* tetragonal Hg4AgPd4 (I4/mmm, #139): MACE-MPA-0 (machine-learned potential) (remark: doubtful: the cell and its end members may not have kept one structure) energy of mixing ΔE_mix (reference states: Hg4Ag5 and Hg4Pd5, both in space group I4/mmm) -5.022 meV per atom